Task: estimate the r²SCAN result for Cs2ScBiTe4 in P2/m.
Answer: E_f -1.1 eV atom⁻¹

Q: What does optB88-vdW give for LiZrSe2 in P-3m1?
A: The E_f is -1.4 eV atom⁻¹.

Task: estimate the optB88-vdW result for Mg2CdHg4S7 in R3m (remark: doubtful: it includes the strain energy of another functional's geometry).
Answer: E_f -0.7 eV atom⁻¹

Q: What does GGA-PBEsol give for Nb2AuC in R-3m?
A: The E_f is -0.5 eV atom⁻¹.

Q: What does PET-MAD-S 1.6 (machine-learned potential) give for BaCaF4 in I41/amd?
A: The E_f is -4.2 eV atom⁻¹.

Task: estimate the optB86b-vdW result for TiNbN in P4/nmm.
Answer: E_f -1.2 eV atom⁻¹

Task: estimate the RPA@r2SCAN result for VB4 in Immm.
Answer: E_f -0.3 eV atom⁻¹

Task: estimate the vdW-DF3-opt1 result for Ti2Zn2Sn in Cmmm.
Answer: E_f -0.3 eV atom⁻¹

Task: estimate the r²SCAN result for Li2LaBiSe2S2 in P2/m.
Answer: E_f -1.4 eV atom⁻¹

Q: What does SevenNet-0 (machine-learned potential) give for CaPtSi3 in I4mm?
A: The E_f is -0.7 eV atom⁻¹.

Task: estimate the PBEsol+D3 result for CuC2NH2Br in P-1.
Answer: E_f -0.1 eV atom⁻¹

Q: What does GGA-PBEsol give for Ag3In2GaTe6 in C2?
A: The E_f is -0.2 eV atom⁻¹.